Simulation summary

| Compound | Symmetry | System | Method | Remark | Result |
|---|---|---|---|---|---|
| dipalladium silicide | P-62m | Fe2P prototype, fully relaxed shear in the (0001)[-12-10] slip system | DFT-r2SCAN | this method missed its lab check | theoretical shear strength at the first true-stress peak 10.0 GPa; normalized ideal shear strength τ_max/G 0.097 |
| aluminium nitride | F-43m | (111)[1-10] shear loading, all other σij = 0 | RPBE | the same calculation in r2SCAN missed its lab check | theoretical shear strength at the first true-stress peak 13.7 GPa |
| In2O3 | Ia-3 | bixbyite-type structure, in shear on (011) along [100], other stresses relaxed | DFT-PBEsol | the same calculation in r2SCAN missed its lab check; earlier instabilities weren't tested | theoretical shear strength at the first true-stress peak 12.1 GPa |
| Ge | Fd-3m | ordered alloy with As on 1 of 16 Ge sites, neutral Ge15As cell of symmetry F-43m, in shear on (111) along [11-2], other stresses relaxed | RPBE | not checked against measurements; earlier instabilities weren't tested | theoretical shear strength at the first true-stress peak 4.31 GPa; γ_eng at τ_peak 31.5 %; change in ideal shear strength relative to the pure host -12.7 % |
| zinc monoselenide | F-43m | (111)[11-2] shear loading, all other σij = 0 | DFT-PBEsol | the same calculation in r2SCAN missed its lab check; another distortion may set in much earlier | theoretical shear strength at the first true-stress peak 4.39 GPa |
| zinc telluride | F-43m | (111)[11-2] shear loading, all other σij = 0 | DFT-PBEsol | the same calculation in r2SCAN missed its lab check; another distortion may set in much earlier | theoretical shear strength at the first true-stress peak 3.17 GPa |
| zirconium trialuminide | I4/mmm | D0₂₃ structure, (001)[110] shear, all other stresses relaxed | DFT-r2SCAN | this method missed its lab check | theoretical shear strength at the first true-stress peak 13.6 GPa; normalized ideal shear strength τ_max/G 0.146 |
| Ru | Fm-3m | in shear on (110) along [1-10], other stresses relaxed | DFT-r2SCAN | this method missed its lab check; in r2SCAN an instability sets in before the peak | theoretical shear strength at the first true-stress peak 28.9 GPa; normalized ideal shear strength τ_max/G 0.226 |
| zirconium(IV) carbide | Fm-3m | (111)[11-2] shear loading, all other σij = 0 | RPBE | the same calculation in r2SCAN missed its lab check; in r2SCAN an instability sets in before the peak | theoretical shear strength at the first true-stress peak 44.7 GPa |
| zirconium(III) nitride | Fm-3m | relaxed (110)[1-10] shear, constant hydrostatic P = 4 GPa, stress and strain measured from the pressurized state | RPBE | not checked against measurements; in r2SCAN an instability sets in before the peak | theoretical shear strength at the first true-stress peak 25.0 GPa; γ_eng at τ_peak 17.5 % |
| zirconium oxide | Pca21 | polar orthorhombic structure with a > c > b, (001) plane sheared in the [100] direction, all other stresses relaxed to zero | HSE06 on r2SCAN geometries | the same calculation in r2SCAN missed its lab check; the functionals may not fail in the same way | estimated ideal shear strength (ISS) at the peak strain from r2SCAN 4.01 GPa |
| gallium monoarsenide | F-43m | ordered alloy with Mn on 1 of 8 Ga sites, Ga7MnAs8 (F-43m), uncharged cell, pure shear stress on (111) along [11-2], other stresses zero | HSE06 on r2SCAN geometries | not checked against measurements; a rough estimate, from a coarse k-mesh; earlier instabilities weren't tested | estimated ideal shear strength (ISS) at the peak strain from r2SCAN 5.78 GPa |
| NbN | Fm-3m | in shear on (111) along [1-10], other stresses relaxed | DFT-PBEsol | the same calculation in r2SCAN missed its lab check; in r2SCAN the structure is unstable, or nearly so, even before it's strained; earlier instabilities weren't tested | theoretical shear strength at the first true-stress peak 14.3 GPa |
| magnesium difluoride | P42/mnm | rutile-type, (001)[010] shear, all other stress components relaxed | DFT-PBEsol | the same calculation in r2SCAN missed its lab check | theoretical shear strength at the first true-stress peak 15.3 GPa |
| WC | P-6m2 | WC-type structure, under a constant hydrostatic pressure of 8 GPa, in shear on (0001) along [1-100], other stresses relaxed, stress and strain counted from the hydrostatic state | DFT-PBEsol | not checked against measurements | theoretical shear strength at the first true-stress peak 39.6 GPa; γ_eng at τ_peak 15.8 % |
| indium monophosphide | F-43m | ordered alloy with Si on 1 of 8 In sites, In7SiP8 (F-43m), uncharged cell, pure shear stress on (111) along [11-2], other stresses zero | RPBE | not checked against measurements; earlier instabilities weren't tested | theoretical shear strength at the first true-stress peak 3.39 GPa; γ_eng at τ_peak 35 %; change in ideal shear strength relative to the pure host -23.0 % |
| cobalt metal | P63/mmc | (10-10)[0001] shear loading, all other σij = 0 | DFT-r2SCAN | the same calculation in PBEsol missed its lab check; this functional wrongly puts hcp cobalt above fcc, which may make its peak early | theoretical shear strength at the first true-stress peak 3.96 GPa |
| boron monoarsenide | F-43m | constant hydrostatic P = −2 GPa, (111)[11-2] shear, other σij relaxed, stress and strain referenced to the state under P alone | HSE06 on r2SCAN geometries | not checked against measurements; another distortion may set in much earlier | estimated ideal shear strength (ISS) at the peak strain from r2SCAN 21.6 GPa |
| wolfram | Pm-3n | A15 phase, pure shear stress on the (001) plane in the [110] direction | DFT-r2SCAN | this method missed its lab check; the structure may change to another form before the highest stress; in r2SCAN an instability sets in before the peak | theoretical shear strength at the first true-stress peak 23.2 GPa; normalized ideal shear strength τ_max/G 0.215 |
| Cu3Sn | Pmmn | D0a structure, axes b < c < a, in shear on (010) along [001], other stresses relaxed | DFT-PBEsol | the same calculation in r2SCAN missed its lab check | theoretical shear strength at the first true-stress peak 4.86 GPa |